crystal  space group  system  functional  calculated band gap E<sub>g</sub> [eV]
FePtAs  P-62m, hexagonal  under biaxial strain of -1.2% in the (0001) plane  PBE  0.0
Mg<sub>2</sub>TlAlCl<sub>8</sub>  Cmmm, orthorhombic  -  HSE06@PBE  4.4